Relaxed structures from a DFT study of these cases:
- a 2-atom In cluster on bare Ge(100), with buckled dimers (p(2×2))
- a single In adatom on bare Ge(100), with buckled dimers (p(2×2))
- a 3-atom In cluster on bare Ge(100), with buckled dimers (p(2×2))
- a 4-atom In cluster on bare Ge(100), with buckled dimers (p(2×2))
- a 5-atom In cluster on bare Ge(100), with buckled dimers (p(2×2))
- a 6-atom In cluster on bare Ge(100), with buckled dimers (p(2×2))

They can include metastable forms and reference structures, such as a clean host or a free molecule. Learned potentials proposed many of the starting structures, and made any amorphous part.

A slab (Ge56H16In, net moment 1 μB), relaxed in r2SCAN+rVV10 with the first 32 atoms held:
73
Lattice="11.3135 0 0 0 11.3135 0 0 0 28.2" pbc="T T F"
H 3.683 0.842 2.007
H 9.322 0.855 2
H 4.815 1.974 2.007
H 10.459 1.992 2
H 0.855 3.665 2
H 6.499 3.683 2.007
H 1.992 4.802 2
H 7.63 4.815 2.007
H 3.665 6.512 2
H 9.34 6.499 2.007
H 4.802 7.648 2
H 10.472 7.63 2.007
H 0.842 9.34 2.007
H 6.512 9.322 2
H 1.974 10.472 2.007
H 7.648 10.459 2
Ge 2.828 0 2.938
Ge 8.485 0 2.938
Ge 0 2.828 2.938
Ge 5.657 2.828 2.938
Ge 2.828 5.657 2.938
Ge 8.485 5.657 2.938
Ge 0 8.485 2.938
Ge 5.657 8.485 2.938
Ge 1.414 1.414 4.352
Ge 7.071 1.414 4.352
Ge 4.243 4.242 4.352
Ge 9.899 4.242 4.352
Ge 1.414 7.071 4.352
Ge 7.071 7.071 4.352
Ge 4.243 9.899 4.352
Ge 9.899 9.899 4.352
Ge 5.663 -0.001 5.76
Ge 11.304 0.011 5.757
Ge 8.524 2.784 5.757
Ge 2.79 2.869 5.765
Ge 0.025 5.64 5.759
Ge 5.644 5.666 5.756
Ge 2.857 8.447 5.757
Ge 8.454 8.515 5.762
Ge 4.226 1.44 7.1
Ge 7.077 4.212 7.074
Ge 9.901 7.081 7.085
Ge 1.422 9.883 7.089
Ge 4.24 7.045 7.245
Ge 7.059 9.924 7.241
Ge 9.928 1.4 7.256
Ge 1.408 4.261 7.275
Ge 8.574 5.555 8.421
Ge 5.645 2.852 8.49
Ge 0.007 8.47 8.481
Ge 2.836 11.299 8.474
Ge 8.46 0.032 8.706
Ge 0.006 2.823 8.726
Ge 2.829 5.668 8.746
Ge 5.632 8.506 8.664
Ge 7.174 6.988 9.832
Ge 9.929 9.852 10.039
Ge 1.587 1.454 10.061
Ge 7.112 1.602 10.07
Ge 4.226 4.105 10.078
Ge 9.763 4.188 10.073
Ge 1.411 7.221 10.058
Ge 4.108 9.866 10.07
Ge 4.975 0.709 10.822
Ge 0.775 10.622 10.876
Ge 6.291 5.03 11.054
Ge 10.829 6.113 11.176
Ge 9.026 7.89 11.229
Ge 3.287 2.388 11.665
Ge 8.095 3.258 11.707
Ge 2.422 8.879 11.67
In 7.159 6.854 12.952

A slab (Ge56H16In, net moment 1 μB), relaxed in r2SCAN+rVV10 with the first 32 atoms held:
73
Lattice="11.3135 0 0 0 11.3135 0 0 0 28.2" pbc="T T F"
H 3.683 0.842 2.007
H 9.322 0.855 2
H 4.815 1.974 2.007
H 10.459 1.992 2
H 0.855 3.665 2
H 6.499 3.683 2.007
H 1.992 4.802 2
H 7.63 4.815 2.007
H 3.665 6.512 2
H 9.34 6.499 2.007
H 4.802 7.648 2
H 10.472 7.63 2.007
H 0.842 9.34 2.007
H 6.512 9.322 2
H 1.974 10.472 2.007
H 7.648 10.459 2
Ge 2.828 0 2.938
Ge 8.485 0 2.938
Ge 0 2.828 2.938
Ge 5.657 2.828 2.938
Ge 2.828 5.657 2.938
Ge 8.485 5.657 2.938
Ge 0 8.485 2.938
Ge 5.657 8.485 2.938
Ge 1.414 1.414 4.352
Ge 7.071 1.414 4.352
Ge 4.243 4.242 4.352
Ge 9.899 4.242 4.352
Ge 1.414 7.071 4.352
Ge 7.071 7.071 4.352
Ge 4.243 9.899 4.352
Ge 9.899 9.899 4.352
Ge 11.287 0.015 5.755
Ge 8.522 2.79 5.768
Ge 2.787 2.874 5.754
Ge 0.013 5.647 5.759
Ge 5.655 5.655 5.761
Ge 2.869 8.444 5.761
Ge 8.451 8.527 5.755
Ge 5.669 11.303 5.759
Ge 4.242 1.458 7.072
Ge 7.088 4.217 7.11
Ge 9.887 7.092 7.082
Ge 1.418 9.886 7.069
Ge 4.26 7.036 7.249
Ge 9.906 1.391 7.271
Ge 1.393 4.258 7.259
Ge 7.067 9.918 7.251
Ge 2.789 0.054 8.408
Ge 5.68 2.799 8.503
Ge 8.492 5.672 8.475
Ge 0.017 8.482 8.474
Ge 11.311 2.826 8.718
Ge 2.861 5.615 8.72
Ge 5.675 8.464 8.679
Ge 8.472 11.312 8.742
Ge 4.12 9.951 9.864
Ge 1.423 7.143 10.043
Ge 1.597 1.479 10.063
Ge 7.046 1.514 10.092
Ge 4.215 4.046 10.089
Ge 9.733 4.192 10.061
Ge 7.212 7.094 10.072
Ge 9.857 9.723 10.063
Ge 6.353 4.936 10.826
Ge 0.669 10.666 10.783
Ge 10.587 6.321 10.882
Ge 5.042 0.551 11.164
Ge 2.393 8.979 11.415
Ge 3.269 2.359 11.739
Ge 8.026 3.246 11.653
Ge 8.905 8.045 11.692
In 4.799 9.626 12.892

A slab (Ge56H16In), relaxed in PBEsol with the first 32 atoms held:
73
Lattice="11.3135 0 0 0 11.3135 0 0 0 28.2" pbc="T T F"
H 3.683 0.842 2.007
H 9.322 0.855 2
H 4.815 1.974 2.007
H 10.459 1.992 2
H 0.855 3.665 2
H 6.499 3.683 2.007
H 1.992 4.802 2
H 7.63 4.815 2.007
H 3.665 6.512 2
H 9.34 6.499 2.007
H 4.802 7.648 2
H 10.472 7.63 2.007
H 0.842 9.34 2.007
H 6.512 9.322 2
H 1.974 10.472 2.007
H 7.648 10.459 2
Ge 2.828 0 2.938
Ge 8.485 0 2.938
Ge 0 2.828 2.938
Ge 5.657 2.828 2.938
Ge 2.828 5.657 2.938
Ge 8.485 5.657 2.938
Ge 0 8.485 2.938
Ge 5.657 8.485 2.938
Ge 1.414 1.414 4.352
Ge 7.071 1.414 4.352
Ge 4.243 4.242 4.352
Ge 9.899 4.242 4.352
Ge 1.414 7.071 4.352
Ge 7.071 7.071 4.352
Ge 4.243 9.899 4.352
Ge 9.899 9.899 4.352
Ge 5.66 0.002 5.766
Ge 11.305 0.005 5.759
Ge 8.521 2.785 5.762
Ge 2.798 2.861 5.776
Ge 0.02 5.643 5.761
Ge 5.647 5.667 5.756
Ge 2.856 8.451 5.762
Ge 8.452 8.517 5.772
Ge 4.234 1.435 7.135
Ge 7.07 4.211 7.088
Ge 9.905 7.086 7.105
Ge 1.431 9.894 7.106
Ge 4.249 7.051 7.242
Ge 9.923 1.389 7.255
Ge 1.407 4.266 7.271
Ge 7.056 9.931 7.254
Ge 8.551 5.573 8.444
Ge 5.66 2.852 8.518
Ge 11.309 8.495 8.5
Ge 2.831 11.3 8.507
Ge 8.454 0.039 8.726
Ge 0.013 2.809 8.71
Ge 2.839 5.67 8.731
Ge 5.612 8.524 8.679
Ge 7.17 7.033 9.867
Ge 1.586 1.468 10.08
Ge 7.105 1.601 10.11
Ge 4.199 4.096 10.088
Ge 9.728 4.11 10.081
Ge 1.486 7.263 10.071
Ge 4.09 9.866 10.108
Ge 9.92 9.852 10.057
Ge 10.689 6.247 10.67
Ge 4.937 0.733 10.78
Ge 6.301 5.009 10.947
Ge 0.775 10.632 10.857
Ge 8.997 7.925 11.318
Ge 3.276 2.393 11.705
Ge 2.402 8.923 11.745
Ge 8.045 3.291 11.762
In 7.168 6.713 13.03

A slab (Ge56H16In), relaxed in rev-vdW-DF2 with the first 32 atoms held:
73
Lattice="11.3135 0 0 0 11.3135 0 0 0 28.2" pbc="T T F"
H 3.683 0.842 2.007
H 9.322 0.855 2
H 4.815 1.974 2.007
H 10.459 1.992 2
H 0.855 3.665 2
H 6.499 3.683 2.007
H 1.992 4.802 2
H 7.63 4.815 2.007
H 3.665 6.512 2
H 9.34 6.499 2.007
H 4.802 7.648 2
H 10.472 7.63 2.007
H 0.842 9.34 2.007
H 6.512 9.322 2
H 1.974 10.472 2.007
H 7.648 10.459 2
Ge 2.828 0 2.938
Ge 8.485 0 2.938
Ge 0 2.828 2.938
Ge 5.657 2.828 2.938
Ge 2.828 5.657 2.938
Ge 8.485 5.657 2.938
Ge 0 8.485 2.938
Ge 5.657 8.485 2.938
Ge 1.414 1.414 4.352
Ge 7.071 1.414 4.352
Ge 4.243 4.242 4.352
Ge 9.899 4.242 4.352
Ge 1.414 7.071 4.352
Ge 7.071 7.071 4.352
Ge 4.243 9.899 4.352
Ge 9.899 9.899 4.352
Ge 5.657 0.004 5.794
Ge 11.306 0.006 5.789
Ge 8.518 2.788 5.794
Ge 2.798 2.86 5.807
Ge 0.018 5.647 5.793
Ge 5.649 5.665 5.787
Ge 2.855 8.452 5.792
Ge 8.454 8.514 5.804
Ge 4.232 1.432 7.196
Ge 7.067 4.21 7.156
Ge 9.904 7.087 7.176
Ge 1.429 9.893 7.165
Ge 9.921 1.393 7.31
Ge 1.404 4.266 7.327
Ge 4.249 7.051 7.296
Ge 7.053 9.929 7.303
Ge 8.546 5.573 8.55
Ge 5.644 2.858 8.614
Ge 11.306 8.507 8.6
Ge 2.832 11.295 8.598
Ge 8.444 0.044 8.8
Ge 0.005 2.816 8.797
Ge 2.837 5.671 8.814
Ge 5.618 8.519 8.762
Ge 7.167 7.03 9.994
Ge 1.578 1.469 10.191
Ge 7.103 1.6 10.221
Ge 4.202 4.118 10.213
Ge 9.726 4.108 10.222
Ge 1.489 7.261 10.193
Ge 4.094 9.852 10.225
Ge 9.893 9.858 10.18
Ge 10.685 6.253 10.865
Ge 4.941 0.721 10.968
Ge 0.744 10.645 11.053
Ge 6.278 5.045 11.183
Ge 8.962 7.954 11.506
Ge 3.241 2.428 11.868
Ge 8.046 3.262 11.937
Ge 2.423 8.898 11.917
In 6.899 6.979 13.228

A slab (Ge56H16In2), relaxed in r2SCAN+rVV10 with the first 32 atoms held:
74
Lattice="11.3135 0 0 0 11.3135 0 0 0 28.2" pbc="T T F"
H 3.683 0.842 2.007
H 9.322 0.855 2
H 4.815 1.974 2.007
H 10.459 1.992 2
H 0.855 3.665 2
H 6.499 3.683 2.007
H 1.992 4.802 2
H 7.63 4.815 2.007
H 3.665 6.512 2
H 9.34 6.499 2.007
H 4.802 7.648 2
H 10.472 7.63 2.007
H 0.842 9.34 2.007
H 6.512 9.322 2
H 1.974 10.472 2.007
H 7.648 10.459 2
Ge 2.828 0 2.938
Ge 8.485 0 2.938
Ge 0 2.828 2.938
Ge 5.657 2.828 2.938
Ge 2.828 5.657 2.938
Ge 8.485 5.657 2.938
Ge 0 8.485 2.938
Ge 5.657 8.485 2.938
Ge 1.414 1.414 4.352
Ge 7.071 1.414 4.352
Ge 4.243 4.242 4.352
Ge 9.899 4.242 4.352
Ge 1.414 7.071 4.352
Ge 7.071 7.071 4.352
Ge 4.243 9.899 4.352
Ge 9.899 9.899 4.352
Ge 11.294 0.005 5.752
Ge 8.494 2.804 5.752
Ge 2.816 2.856 5.763
Ge 0.024 5.647 5.763
Ge 5.618 5.676 5.76
Ge 2.852 8.442 5.76
Ge 8.466 8.523 5.763
Ge 5.692 11.297 5.763
Ge 4.271 1.426 7.098
Ge 7.032 4.214 7.088
Ge 9.909 7.101 7.098
Ge 1.389 9.856 7.088
Ge 9.886 1.397 7.215
Ge 1.445 4.276 7.243
Ge 4.232 7.057 7.273
Ge 7.078 9.909 7.271
Ge 8.426 5.7 8.399
Ge 2.873 11.253 8.398
Ge 5.621 2.85 8.555
Ge 11.311 2.826 8.595
Ge 0.022 8.448 8.555
Ge 8.5 0.013 8.74
Ge 5.661 8.488 8.7
Ge 2.831 5.659 8.777
Ge 1.496 1.322 9.829
Ge 9.807 4.323 9.831
Ge 6.989 6.883 10.045
Ge 4.056 9.814 10.044
Ge 7.107 1.555 10.127
Ge 4.39 4.277 10.139
Ge 1.449 7.217 10.139
Ge 10.041 9.933 10.127
Ge 4.957 0.628 10.831
Ge 9.115 7.782 10.834
Ge 3.241 2.372 11.298
Ge 10.86 6.067 11.3
Ge 7.946 3.553 11.354
Ge 0.727 10.773 11.35
Ge 6.056 5.289 11.749
Ge 2.462 8.883 11.749
In 0.987 1.745 12.765
In 10.233 3.813 12.766

A slab (Ge56H16In2), relaxed in PBEsol with the first 32 atoms held:
74
Lattice="11.3135 0 0 0 11.3135 0 0 0 28.2" pbc="T T F"
H 3.683 0.842 2.007
H 9.322 0.855 2
H 4.815 1.974 2.007
H 10.459 1.992 2
H 0.855 3.665 2
H 6.499 3.683 2.007
H 1.992 4.802 2
H 7.63 4.815 2.007
H 3.665 6.512 2
H 9.34 6.499 2.007
H 4.802 7.648 2
H 10.472 7.63 2.007
H 0.842 9.34 2.007
H 6.512 9.322 2
H 1.974 10.472 2.007
H 7.648 10.459 2
Ge 2.828 0 2.938
Ge 8.485 0 2.938
Ge 0 2.828 2.938
Ge 5.657 2.828 2.938
Ge 2.828 5.657 2.938
Ge 8.485 5.657 2.938
Ge 0 8.485 2.938
Ge 5.657 8.485 2.938
Ge 1.414 1.414 4.352
Ge 7.071 1.414 4.352
Ge 4.243 4.242 4.352
Ge 9.899 4.242 4.352
Ge 1.414 7.071 4.352
Ge 7.071 7.071 4.352
Ge 4.243 9.899 4.352
Ge 9.899 9.899 4.352
Ge 11.293 0.004 5.753
Ge 8.495 2.802 5.754
Ge 2.816 2.857 5.77
Ge 0.024 5.647 5.769
Ge 5.621 5.671 5.769
Ge 2.85 8.442 5.769
Ge 8.467 8.523 5.77
Ge 5.693 11.298 5.769
Ge 4.255 1.413 7.113
Ge 7.017 4.185 7.103
Ge 9.894 7.084 7.115
Ge 1.363 9.839 7.1
Ge 9.882 1.392 7.217
Ge 1.446 4.278 7.253
Ge 4.233 7.054 7.281
Ge 7.076 9.906 7.28
Ge 8.399 5.687 8.417
Ge 2.861 11.227 8.41
Ge 5.608 2.822 8.594
Ge 11.307 2.822 8.597
Ge 0.002 8.432 8.588
Ge 8.5 0.012 8.748
Ge 5.66 8.485 8.71
Ge 2.835 5.661 8.792
Ge 1.508 1.341 9.836
Ge 9.825 4.334 9.843
Ge 6.979 6.878 10.066
Ge 4.054 9.807 10.059
Ge 7.135 1.556 10.166
Ge 4.406 4.296 10.163
Ge 1.473 7.235 10.162
Ge 10.04 9.948 10.156
Ge 4.955 0.648 10.805
Ge 9.129 7.776 10.822
Ge 3.247 2.387 11.314
Ge 10.88 6.075 11.315
Ge 0.753 10.777 11.346
Ge 7.95 3.584 11.363
Ge 6.06 5.297 11.795
Ge 2.471 8.896 11.79
In 0.989 1.744 12.77
In 10.238 3.819 12.777

A slab (Ge56H16In2), relaxed in rev-vdW-DF2 with the first 32 atoms held:
74
Lattice="11.3135 0 0 0 11.3135 0 0 0 28.2" pbc="T T F"
H 3.683 0.842 2.007
H 9.322 0.855 2
H 4.815 1.974 2.007
H 10.459 1.992 2
H 0.855 3.665 2
H 6.499 3.683 2.007
H 1.992 4.802 2
H 7.63 4.815 2.007
H 3.665 6.512 2
H 9.34 6.499 2.007
H 4.802 7.648 2
H 10.472 7.63 2.007
H 0.842 9.34 2.007
H 6.512 9.322 2
H 1.974 10.472 2.007
H 7.648 10.459 2
Ge 2.828 0 2.938
Ge 8.485 0 2.938
Ge 0 2.828 2.938
Ge 5.657 2.828 2.938
Ge 2.828 5.657 2.938
Ge 8.485 5.657 2.938
Ge 0 8.485 2.938
Ge 5.657 8.485 2.938
Ge 1.414 1.414 4.352
Ge 7.071 1.414 4.352
Ge 4.243 4.242 4.352
Ge 9.899 4.242 4.352
Ge 1.414 7.071 4.352
Ge 7.071 7.071 4.352
Ge 4.243 9.899 4.352
Ge 9.899 9.899 4.352
Ge 11.294 0.007 5.784
Ge 8.495 2.806 5.785
Ge 2.815 2.855 5.802
Ge 0.022 5.647 5.801
Ge 5.622 5.673 5.797
Ge 2.848 8.448 5.798
Ge 8.47 8.52 5.799
Ge 5.688 11.302 5.798
Ge 4.263 1.423 7.18
Ge 7.03 4.202 7.161
Ge 9.905 7.094 7.18
Ge 1.375 9.857 7.162
Ge 9.894 1.406 7.275
Ge 1.442 4.274 7.311
Ge 4.234 7.06 7.329
Ge 7.082 9.914 7.326
Ge 8.415 5.692 8.517
Ge 2.863 11.245 8.518
Ge 5.62 2.842 8.672
Ge 11.311 2.826 8.71
Ge 0.013 8.448 8.674
Ge 8.508 0.024 8.817
Ge 5.664 8.495 8.779
Ge 2.833 5.662 8.861
Ge 1.515 1.349 9.995
Ge 9.829 4.34 9.994
Ge 6.968 6.891 10.175
Ge 4.06 9.797 10.178
Ge 7.134 1.552 10.266
Ge 4.403 4.31 10.266
Ge 1.482 7.231 10.269
Ge 10.038 9.966 10.268
Ge 4.962 0.636 10.976
Ge 9.12 7.794 10.974
Ge 3.252 2.413 11.498
Ge 7.934 3.584 11.508
Ge 10.895 6.079 11.489
Ge 0.754 10.768 11.509
Ge 6.021 5.336 11.944
Ge 2.504 8.854 11.948
In 0.992 1.726 13.03
In 10.199 3.837 13.038

A slab (Ge56H16In3, net moment 1 μB), relaxed in r2SCAN+rVV10 with the first 32 atoms held:
75
Lattice="11.3135 0 0 0 11.3135 0 0 0 28.2" pbc="T T F"
H 3.683 0.842 2.007
H 9.322 0.855 2
H 4.815 1.974 2.007
H 10.459 1.992 2
H 0.855 3.665 2
H 6.499 3.683 2.007
H 1.992 4.802 2
H 7.63 4.815 2.007
H 3.665 6.512 2
H 9.34 6.499 2.007
H 4.802 7.648 2
H 10.472 7.63 2.007
H 0.842 9.34 2.007
H 6.512 9.322 2
H 1.974 10.472 2.007
H 7.648 10.459 2
Ge 2.828 0 2.938
Ge 8.485 0 2.938
Ge 0 2.828 2.938
Ge 5.657 2.828 2.938
Ge 2.828 5.657 2.938
Ge 8.485 5.657 2.938
Ge 0 8.485 2.938
Ge 5.657 8.485 2.938
Ge 1.414 1.414 4.352
Ge 7.071 1.414 4.352
Ge 4.243 4.242 4.352
Ge 9.899 4.242 4.352
Ge 1.414 7.071 4.352
Ge 7.071 7.071 4.352
Ge 4.243 9.899 4.352
Ge 9.899 9.899 4.352
Ge 5.664 0.002 5.765
Ge 11.283 0.009 5.765
Ge 8.518 2.783 5.765
Ge 2.795 2.872 5.766
Ge 0.031 5.646 5.765
Ge 5.65 5.655 5.764
Ge 2.849 8.45 5.761
Ge 8.464 8.52 5.763
Ge 4.254 1.47 7.102
Ge 7.058 4.185 7.099
Ge 9.909 7.087 7.091
Ge 1.406 9.883 7.091
Ge 4.234 7.038 7.231
Ge 7.079 9.933 7.234
Ge 9.903 1.39 7.27
Ge 1.411 4.265 7.271
Ge 2.795 0.037 8.413
Ge 8.523 5.611 8.41
Ge -0.001 8.486 8.538
Ge 5.658 2.828 8.555
Ge 5.652 8.489 8.613
Ge 0.001 2.826 8.706
Ge 8.438 0.033 8.759
Ge 2.876 5.626 8.756
Ge 7.146 6.991 9.856
Ge 4.162 9.979 9.872
Ge 1.624 1.522 10.044
Ge 9.693 4.13 10.044
Ge 7.054 1.564 10.133
Ge 4.259 4.095 10.131
Ge 1.462 7.167 10.106
Ge 9.867 9.817 10.109
Ge 10.644 6.222 10.845
Ge 0.696 10.737 10.858
Ge 5.045 0.573 11.242
Ge 6.274 5.088 11.226
Ge 8.889 7.92 11.407
Ge 2.446 9.035 11.45
Ge 3.268 2.398 11.725
Ge 8.047 3.26 11.728
In 6.658 7.15 12.917
In 4.779 9.828 12.916
In 5.433 8.28 15.358

A slab (Ge56H16In3, net moment 1 μB), relaxed in r2SCAN+rVV10 with the first 32 atoms held:
75
Lattice="11.3135 0 0 0 11.3135 0 0 0 28.2" pbc="T T F"
H 3.683 0.842 2.007
H 9.322 0.855 2
H 4.815 1.974 2.007
H 10.459 1.992 2
H 0.855 3.665 2
H 6.499 3.683 2.007
H 1.992 4.802 2
H 7.63 4.815 2.007
H 3.665 6.512 2
H 9.34 6.499 2.007
H 4.802 7.648 2
H 10.472 7.63 2.007
H 0.842 9.34 2.007
H 6.512 9.322 2
H 1.974 10.472 2.007
H 7.648 10.459 2
Ge 2.828 0 2.938
Ge 8.485 0 2.938
Ge 0 2.828 2.938
Ge 5.657 2.828 2.938
Ge 2.828 5.657 2.938
Ge 8.485 5.657 2.938
Ge 0 8.485 2.938
Ge 5.657 8.485 2.938
Ge 1.414 1.414 4.352
Ge 7.071 1.414 4.352
Ge 4.243 4.242 4.352
Ge 9.899 4.242 4.352
Ge 1.414 7.071 4.352
Ge 7.071 7.071 4.352
Ge 4.243 9.899 4.352
Ge 9.899 9.899 4.352
Ge 11.278 0.029 5.761
Ge 8.5 2.79 5.762
Ge 2.8 2.862 5.764
Ge 0.037 5.644 5.758
Ge 5.639 5.653 5.751
Ge 2.837 8.458 5.757
Ge 8.484 8.506 5.759
Ge 5.681 11.308 5.76
Ge 4.278 1.468 7.1
Ge 7.062 4.216 7.102
Ge 9.923 7.071 7.106
Ge 1.367 9.87 7.091
Ge 4.22 7.031 7.209
Ge 7.11 9.929 7.22
Ge 9.889 1.412 7.267
Ge 1.41 4.253 7.263
Ge 2.8 0.03 8.372
Ge 8.561 5.574 8.427
Ge 5.704 8.432 8.549
Ge 11.291 8.504 8.547
Ge 5.654 2.841 8.563
Ge 11.261 2.882 8.699
Ge 2.831 5.653 8.739
Ge 8.463 0.027 8.757
Ge 7.189 6.968 9.832
Ge 4.21 9.917 9.767
Ge 1.461 1.373 9.915
Ge 7.097 1.594 10.118
Ge 9.721 4.221 10.109
Ge 4.353 4.256 10.133
Ge 1.325 7.11 10.07
Ge 9.898 9.822 10.117
Ge 5.135 0.461 11.128
Ge 2.379 9.038 11.198
Ge 3.317 2.292 11.26
Ge 6.324 5.154 11.343
Ge 10.7 6.168 11.285
Ge 0.532 10.85 11.283
Ge 8.882 7.951 11.4
Ge 8.079 3.257 11.756
In 6.502 7.486 12.711
In 4.54 9.662 12.775
In 2.276 0.585 13.114

A slab (Ge56H16In3, net moment 1 μB), relaxed in r2SCAN+rVV10 with the first 32 atoms held:
75
Lattice="11.3135 0 0 0 11.3135 0 0 0 28.2" pbc="T T F"
H 3.683 0.842 2.007
H 9.322 0.855 2
H 4.815 1.974 2.007
H 10.459 1.992 2
H 0.855 3.665 2
H 6.499 3.683 2.007
H 1.992 4.802 2
H 7.63 4.815 2.007
H 3.665 6.512 2
H 9.34 6.499 2.007
H 4.802 7.648 2
H 10.472 7.63 2.007
H 0.842 9.34 2.007
H 6.512 9.322 2
H 1.974 10.472 2.007
H 7.648 10.459 2
Ge 2.828 0 2.938
Ge 8.485 0 2.938
Ge 0 2.828 2.938
Ge 5.657 2.828 2.938
Ge 2.828 5.657 2.938
Ge 8.485 5.657 2.938
Ge 0 8.485 2.938
Ge 5.657 8.485 2.938
Ge 1.414 1.414 4.352
Ge 7.071 1.414 4.352
Ge 4.243 4.242 4.352
Ge 9.899 4.242 4.352
Ge 1.414 7.071 4.352
Ge 7.071 7.071 4.352
Ge 4.243 9.899 4.352
Ge 9.899 9.899 4.352
Ge 0.005 0.01 5.753
Ge 8.52 2.814 5.756
Ge 2.793 2.851 5.763
Ge 0.013 5.623 5.759
Ge 5.639 5.691 5.761
Ge 2.871 8.459 5.76
Ge 8.456 8.497 5.759
Ge 5.657 11.292 5.763
Ge 4.193 1.389 7.105
Ge 7.104 4.275 7.086
Ge 9.887 7.051 7.094
Ge 1.459 9.911 7.098
Ge 9.938 1.426 7.218
Ge 7.034 9.868 7.235
Ge 1.403 4.247 7.265
Ge 4.254 7.077 7.271
Ge 5.609 2.88 8.373
Ge 0.052 8.439 8.405
Ge 8.456 5.697 8.544
Ge 2.821 0.003 8.563
Ge 8.506 11.294 8.576
Ge 0.021 2.809 8.743
Ge 2.811 5.672 8.701
Ge 5.624 8.505 8.774
Ge 7.018 1.494 9.777
Ge 9.988 9.809 9.845
Ge 4.314 4.186 9.967
Ge 1.447 1.321 10.143
Ge 9.806 4.252 10.082
Ge 7.105 7.026 10.132
Ge 1.493 7.277 10.067
Ge 4.064 9.889 10.132
Ge 10.674 6.405 10.871
Ge 5.166 0.56 11.13
Ge 3.366 2.362 11.346
Ge 7.862 3.302 11.264
Ge 0.513 10.665 11.335
Ge 6.077 5.147 11.417
Ge 8.945 8.136 11.412
Ge 2.389 8.906 11.765
In 9.532 10.561 12.74
In 7.265 1.1 12.81
In 5.066 3.333 13.336

A slab (Ge56H16In3), relaxed in r2SCAN+rVV10 with the first 32 atoms held:
75
Lattice="11.3135 0 0 0 11.3135 0 0 0 28.2" pbc="T T F"
H 3.683 0.842 2.007
H 9.322 0.855 2
H 4.815 1.974 2.007
H 10.459 1.992 2
H 0.855 3.665 2
H 6.499 3.683 2.007
H 1.992 4.802 2
H 7.63 4.815 2.007
H 3.665 6.512 2
H 9.34 6.499 2.007
H 4.802 7.648 2
H 10.472 7.63 2.007
H 0.842 9.34 2.007
H 6.512 9.322 2
H 1.974 10.472 2.007
H 7.648 10.459 2
Ge 2.828 0 2.938
Ge 8.485 0 2.938
Ge 0 2.828 2.938
Ge 5.657 2.828 2.938
Ge 2.828 5.657 2.938
Ge 8.485 5.657 2.938
Ge 0 8.485 2.938
Ge 5.657 8.485 2.938
Ge 1.414 1.414 4.352
Ge 7.071 1.414 4.352
Ge 4.243 4.242 4.352
Ge 9.899 4.242 4.352
Ge 1.414 7.071 4.352
Ge 7.071 7.071 4.352
Ge 4.243 9.899 4.352
Ge 9.899 9.899 4.352
Ge 5.664 0.002 5.759
Ge 11.279 0.016 5.758
Ge 8.516 2.785 5.762
Ge 2.798 2.87 5.762
Ge 0.034 5.64 5.758
Ge 5.65 5.655 5.758
Ge 2.853 8.447 5.758
Ge 8.46 8.523 5.759
Ge 4.253 1.466 7.104
Ge 7.058 4.189 7.101
Ge 9.911 7.086 7.08
Ge 1.404 9.885 7.079
Ge 4.24 7.039 7.232
Ge 7.074 9.933 7.234
Ge 9.899 1.392 7.271
Ge 1.415 4.263 7.271
Ge 2.785 0.045 8.407
Ge 8.533 5.603 8.403
Ge 0 8.485 8.515
Ge 5.658 2.827 8.553
Ge 5.652 8.49 8.62
Ge 0.002 2.825 8.7
Ge 2.888 5.617 8.748
Ge 8.427 0.042 8.752
Ge 7.158 6.987 9.849
Ge 4.153 9.987 9.868
Ge 9.704 4.141 10.048
Ge 1.615 1.512 10.05
Ge 7.038 1.559 10.147
Ge 4.276 4.101 10.142
Ge 1.463 7.169 10.076
Ge 9.869 9.816 10.078
Ge 10.64 6.243 10.823
Ge 0.702 10.717 10.838
Ge 5.025 0.587 11.231
Ge 6.295 5.074 11.209
Ge 8.901 7.935 11.395
Ge 2.435 9.023 11.438
Ge 3.258 2.407 11.727
Ge 8.06 3.254 11.728
In 6.665 7.158 12.889
In 4.757 9.826 12.897
In 5.417 8.266 15.329

A slab (Ge56H16In3, net moment 1 μB), relaxed in PBEsol with the first 32 atoms held:
75
Lattice="11.3135 0 0 0 11.3135 0 0 0 28.2" pbc="T T F"
H 3.683 0.842 2.007
H 9.322 0.855 2
H 4.815 1.974 2.007
H 10.459 1.992 2
H 0.855 3.665 2
H 6.499 3.683 2.007
H 1.992 4.802 2
H 7.63 4.815 2.007
H 3.665 6.512 2
H 9.34 6.499 2.007
H 4.802 7.648 2
H 10.472 7.63 2.007
H 0.842 9.34 2.007
H 6.512 9.322 2
H 1.974 10.472 2.007
H 7.648 10.459 2
Ge 2.828 0 2.938
Ge 8.485 0 2.938
Ge 0 2.828 2.938
Ge 5.657 2.828 2.938
Ge 2.828 5.657 2.938
Ge 8.485 5.657 2.938
Ge 0 8.485 2.938
Ge 5.657 8.485 2.938
Ge 1.414 1.414 4.352
Ge 7.071 1.414 4.352
Ge 4.243 4.242 4.352
Ge 9.899 4.242 4.352
Ge 1.414 7.071 4.352
Ge 7.071 7.071 4.352
Ge 4.243 9.899 4.352
Ge 9.899 9.899 4.352
Ge 11.278 0.03 5.764
Ge 8.5 2.79 5.768
Ge 2.801 2.86 5.772
Ge 0.038 5.641 5.762
Ge 5.639 5.652 5.754
Ge 2.833 8.46 5.761
Ge 8.487 8.502 5.764
Ge 5.681 11.308 5.765
Ge 4.27 1.457 7.119
Ge 7.047 4.205 7.118
Ge 9.92 7.06 7.119
Ge 1.352 9.858 7.102
Ge 4.213 7.026 7.212
Ge 7.113 9.931 7.223
Ge 9.889 1.41 7.276
Ge 1.407 4.249 7.273
Ge 2.779 0.017 8.394
Ge 8.557 5.562 8.446
Ge 5.703 8.429 8.546
Ge 5.641 2.83 8.596
Ge 11.274 8.496 8.57
Ge 11.253 2.886 8.713
Ge 2.828 5.651 8.75
Ge 8.461 0.031 8.768
Ge 7.197 6.988 9.843
Ge 4.24 9.932 9.777
Ge 1.465 1.387 9.94
Ge 7.118 1.611 10.142
Ge 9.719 4.215 10.142
Ge 1.333 7.114 10.087
Ge 9.886 9.825 10.14
Ge 4.353 4.267 10.158
Ge 5.143 0.473 11.144
Ge 2.39 9.054 11.202
Ge 3.326 2.296 11.29
Ge 6.344 5.151 11.344
Ge 10.696 6.175 11.302
Ge 0.527 10.853 11.3
Ge 8.878 7.954 11.43
Ge 8.08 3.265 11.798
In 6.494 7.467 12.731
In 4.551 9.657 12.78
In 2.305 0.535 13.126
